| Formula | Symmetry | Method | Absorption cross section per unit volume of a small sphere in water from 400 to 700 nm [μm²/μm³] | Absorption cross section per unit volume of a small sphere in water from 700 to 1350 nm [μm²/μm³] |
|---|---|---|---|---|
| LaY2Ni | P4/mmm | r2SCAN | 22 | 5.0 |
| CuAl2S4 | I-42m | r2SCAN | 3.5 | 12 |
| Zr6InSb2 | P-62m | r2SCAN | 16 | 3.9 |
| Ca5Pd6Si6 | Im-3m | r2SCAN | 18 | 11 |
| BaScBi2 | C2/m | r²SCAN+rVV10 | 16 | 5.8 |
| YScCu10 | Pmmm | r2SCAN | 24 | 3.7 |
| ScRuB4 | Cmmm | r2SCAN | 12 | 5.6 |
| Ba2Ag4Sn3Ge | P-4m2 | r2SCAN | 27 | 6.3 |